With DFT-r2SCAN, we obtain for InAgSr (Pnma, No. 62) a colour CIELAB (L*) of 84, a colour CIELAB (a*) of -2, a colour CIELAB (b*) of 1 and a colour CIELAB (C*) of 3. Calculations on AuPd4Se8 (F-43m, No. 216) with DFT-r2SCAN yield a colour CIELAB (L*) of 78, a colour CIELAB (a*) of -1, a colour CIELAB (b*) of 3 and a colour CIELAB (C*) of 3. With DFT-r2SCAN, we obtain for InPd2RuSc4 (R-3m, No. 166) a colour CIELAB (L*) of 70, a colour CIELAB (a*) of -1, a colour CIELAB (b*) of -3 and a colour CIELAB (C*) of 3. Calculations on Mo6VTa2 (C2/m, No. 12) with DFT-r2SCAN yield a colour CIELAB (L*) of 81, a colour CIELAB (a*) of 1, a colour CIELAB (b*) of 1 and a colour CIELAB (C*) of 1. With DFT-r2SCAN, we obtain for Bi3Rh4Sr2 (Cmce, No. 64) a colour CIELAB (L*) of 75, a colour CIELAB (a*) of 2, a colour CIELAB (b*) of 7 and a colour CIELAB (C*) of 8. Calculations on AgPt4Pd4 (I4/mmm, No. 139) with DFT-r2SCAN yield a colour CIELAB (L*) of 88, a colour CIELAB (a*) of 1, a colour CIELAB (b*) of 4 and a colour CIELAB (C*) of 4. With DFT-r2SCAN, we obtain for Y4CuSe3 (I4/mmm) a colour CIELAB (L*) of 65, a colour CIELAB (a*) of 3, a colour CIELAB (b*) of 7 and a colour CIELAB (C*) of 8. Calculations on CuSrBaGe2Si (Fmmm, No. 69) with DFT-r2SCAN yield a colour CIELAB (L*) of 72, a colour CIELAB (a*) of -3, a colour CIELAB (b*) of 4 and a colour CIELAB (C*) of 5.